Calculated properties

Sc4COCl4 [P2/m], ultrathin sheet, layer number N = 1; PBE+D3(BJ); cleavage energy: 0.3 J m⁻²
2H-silicon carbide [P6_3mc], point defect N_C, substituted fraction x = 1/18; DFT (PBEsol); lattice parameter along the a axis: 3.079 angstrom; lattice parameter c: 5.026 angstrom; average nearest-neighbor distance at the 4-coordinate dopant site: 1.908 angstrom; ΔV_atom/V_atom: -0.403 %
CdMgSe2(10-10) surface [P6_3mc], d_slab = 7.5 Å; DFT (PBE); computed bandgap energy: 1.4 eV
TiZrS4 [P-3m1], point defect v_Ti⁰, cell size N_atoms = 24; PBE+D3(BJ) (remark: doubtful: the moment doesn't fit the electron count, so bands are partly filled on this k-mesh); net spin magnetic moment per cell: 1.001 μ_B; highest spin magnetic moment among all atomic sites: 0.100 μ_B